crystal  space group  case  functional  remark  result
Zr6VNiO2  Amm2  -  r²SCAN  -  heat of formation -1.3 eV atom⁻¹
Rh2Co5Ni  R3m  (11-20) surface, 3.8 Å film  GGA-PBEsol  -  density of states within about 0.2 eV of the Fermi energy 1.499 states/eV per atom; spin polarization near the Fermi level -54.55 %; maximum local spin moment 1.992 μ_B
CaMgSn6  P4/mmm, No. 123  Y replacing Ca, substitution level 1/4  r²SCAN  -  unit-cell parameter a 4.720 Å; lattice constant c 9.332 Å; doped-site bond distance d_avg, averaged over the 12 nearest neighbours 3.335 Å; ΔV/V (per-atom volumes) -0.381 %
BiSb2GaTe6  Cm, No. 8  free-standing 2D crystal, 1-layer-thick film  PET-MAD-S 1.6 (machine-learned potential)  doubtful: it includes the strain energy of another functional's geometry  heat of formation -0.2 eV atom⁻¹
Ru2Co5  -  (0001)-oriented film, approx. thickness: 14 Å, orientation: {111} (parent cubic basis), substitution: Ir for outermost Ru  MS1  -  electron work function 5.5 eV
BaIrNiAs2  I-4m2  (100) surface, 4.0 Å film  r²SCAN  -  density of states within about 0.2 eV of the Fermi energy 0.793 states/eV per atom
ScRhCoIn(110) surface  F-43m, No. 216  8.8 Å thick  r²SCAN  -  avg. NN distance rNN 2.601 Å; film thickness t from the outermost nuclear positions 7.151 Å; min. internuclear distance 2.501 Å
WNi3Ru  Cm, No. 8  -  GGA-PBEsol  -  computed E_gap 0.0 eV
HfZrRuCo  F-43m, No. 216  -  PET-OMat-S (machine-learned potential)  -  Hill-averaged shear modulus GH 63.30 GPa; E_VRH 168.3 GPa; elastic tensor component C11 257.7 GPa; elastic tensor component C12 117.7 GPa; elastic tensor component C44 59.17 GPa; Poisson's ratio (Hill) 0.329
CsClF  I4/mmm, No. 139  -  HSE  -  computed smallest direct gap 4.989 eV
Co8Pt  I4/mmm, No. 139  neutral O interstitial, simulation box of 27 atoms  HSEsol  doubtful: the cells may be in different spin or electronic states, so their differences needn't come from the stated change  density of states within about 0.4 eV of the Fermi energy 0.293 states/eV per atom; spin polarization near the Fermi level -35.91 %; total magnetic moment per cell 48.45 μ_B; maximum local spin moment 2.200 μ_B
Li2TeF6  P-31m, No. 162  -  DFT-LDA  -  average high-frequency dielectric constant 2.747; static refractive index n(0) averaged over directions 1.657; birefringence (ne − no) 0.004